pristine W(110), reaction [C6H6N]* + HfCpCl3 → Cl* + [C6H6N]Hf(C5H5)Cl2* (HfCpCl3 = trichloro(cyclopentadienyl)hafnium) at a full inhibitor layer of aniline (bound by aniline → C6H6N* + ½ H2; 2.7 per nm²), cell footprint 1.48 nm², gas pressure set to 10 Pa by transition-state theory on r2SCAN+rVV10 (remark: not checked against measurements; an unconfirmed saddle; with estimated vibrations) → log10 of the first-order pre-exponential factor for reaction of the adsorbed species in s⁻¹ at 250 °C 12.2, log10 of the forward rate constant from the adsorbed state (s⁻¹) at 250 °C 10.1
bare TiN(100) slab, reaction [C8H18O3P]* + Ru(tmm)(CO)3 → [C8H18O3P]Ru(tmm)(CO)2* + CO (Ru(tmm)(CO)3 = tricarbonyl(trimethylenemethane)ruthenium) at a full inhibitor layer of octylphosphonic acid (bound by OctPO3H2 → PC8H18O3* + ½ H2; 5.0 per nm²), less one molecule per cell,, cell footprint 1.78 nm², gas pressure set to 10 Pa by transition-state theory on r2SCAN+rVV10 (remark: not checked against measurements; from a constrained structure, not a true saddle; its electronic state is in doubt; with estimated vibrations) → log10 of the first-order pre-exponential factor for reaction of the adsorbed species in s⁻¹ at 250 °C 11.3, log10 of the forward rate constant from the adsorbed state (s⁻¹) at 250 °C -25.1
pristine Cu(111), reaction [C4H9S]* + Ru(EtCp)(NC4H4) → EtCp* + [C4H9S]Ru(NC4H4) (Ru(EtCp)(NC4H4) = (ethylcyclopentadienyl)(pyrrolyl)ruthenium) at a full inhibitor layer of butanethiol (bound by BuSH → C4H9S* + ½ H2; 6.1 per nm²), cell footprint 1.48 nm², gas pressure set to 10 Pa by transition-state theory on r2SCAN+rVV10 (remark: not checked against measurements; a structure isn't fully relaxed; a surface atom is drawn up, over an unknown barrier; an inhibitor lifts off the surface, over an unknown barrier; from a constrained structure, not a true saddle; with estimated vibrations) → log10 of the first-order pre-exponential factor for reaction of the adsorbed species in s⁻¹ at 250 °C 13.6, log10 of the forward rate constant from the adsorbed state (s⁻¹) at 250 °C -35.2